- Ga2 Mg1 Pd1 Zn1 [P2$_{1}$/m, #11]: r2SCAN shortest Pd–Ga bond length 2.52 Å, shortest Zn–Ga bond length 2.54 Å, shortest Mg–Pd bond length 2.67 Å
- C$_{3}$BiH$_{9}$ [P$\bar{1}$, #2]: r2SCAN+rVV10 C$_{45}$ -0.1 GPa, C$_{46}$ 0.0 GPa, C$_{56}$ -1.1 GPa